Task: estimate the r2SCAN+rVV10 result for K2ReBr2Cl4 (C2/m).
Answer: electron mass (along b) 1.6 m_e and electron mass (along c) 1.9 m_e